## DyIrInGa4 (P4/mmm)
r2SCAN results
remark: doubtful: it includes the strain energy of another functional's geometry
formation energy: -0.6 eV/atom